At the rigid-ion Morse (force field) level, MgZnO2 (P4/mmm) shows a highest Gamma-point phonon wavenumber of the calculated cell of 661.5 cm⁻¹ and a ΔH_mix relative to ZnO (Fm-3m) and MgO (Fm-3m) of 3.407 meV atom⁻¹. At the DFT (PBEsol) level, Ca3Ag3Sb2As (P-62m) shows a highest Gamma-point phonon wavenumber of the calculated cell of 224.5 cm⁻¹. At the DFT (PBEsol) level, MoW2O9 (P-3m1) shows a highest Gamma-point phonon wavenumber of the calculated cell of 1033 cm⁻¹. At the DFT-LDA level, ScLa2AlO6 (R-3) shows a highest Gamma-point phonon wavenumber of the calculated cell of 743.0 cm⁻¹. According to DFT (r2SCAN), tetragonal PbTiO3 (P4mm) has a highest Gamma-point phonon wavenumber of the calculated cell of 828.3 cm⁻¹. According to MACE-MPA-0 (machine-learned potential), zincblende SiC has a highest Gamma-point phonon wavenumber of the calculated cell of 813.7 cm⁻¹. At the SevenNet-l3i5+D3(BJ) (machine-learned potential) level, K3NaTa2Nb2O12 (P-4m2) shows a highest Gamma-point phonon wavenumber of the calculated cell of 903.7 cm⁻¹. According to EAM (force field), PdPb4 (Ccce) has a highest Gamma-point phonon wavenumber of the calculated cell of 118.7 cm⁻¹. At the SevenNet-l3i5 (machine-learned potential) level, Au8PbGe3 (P-4m2) shows a highest Gamma-point phonon wavenumber of the calculated cell of 181.6 cm⁻¹. According to DFT (PBEsol), Ga2AlInAs2BiSb (Pm) has a highest Gamma-point phonon wavenumber of the calculated cell of 313.3 cm⁻¹ and a ΔH_mix relative to Ga2AlInAs2Sb2 (Pm) and Ga2AlInAs2Bi2 (Pm) of 4.490 meV atom⁻¹. At the SevenNet-0+D3(BJ) (machine-learned potential) level, Ta3NbAs4O20 (Pm) shows a highest Gamma-point phonon wavenumber of the calculated cell of 1060 cm⁻¹ and a ΔH_mix relative to TaAsO5 (Pnma) and NbAsO5 (Pnma) of 0.069 meV atom⁻¹. According to DFT (PBEsol), SnPb2GeSe4 (P4/mmm) has a highest Gamma-point phonon wavenumber of the calculated cell of 119.5 cm⁻¹, a Voigt–Reuss–Hill shear modulus of 33.27 GPa, a modulus of elasticity (Hill average) of 83.32 GPa, a VRH Poisson's ratio of 0.252, a vL (polycrystal) of 3.723 km/s and an aggregate shear-wave velocity VS of 2.143 km/s. At the PW91 level, YAl2InN4 (Cmmm) shows a highest Gamma-point phonon wavenumber of the calculated cell of 688.2 cm⁻¹. At the MACE-MPA-0 (machine-learned potential) level, SrCaBa2Zr4O12 (I4/mmm) shows a highest Gamma-point phonon wavenumber of the calculated cell of 790.3 cm⁻¹. At the DFT (PBE) level, Zn4SO3 (P-43m) shows a highest Gamma-point phonon wavenumber of the calculated cell of 445.6 cm⁻¹ and a ΔH_mix relative to ZnO (F-43m) and ZnS (F-43m) of 74.35 meV atom⁻¹. According to SevenNet-l3i5 (machine-learned potential), YSc4Al3N8 (Pm) has a highest Gamma-point phonon wavenumber of the calculated cell of 721.9 cm⁻¹.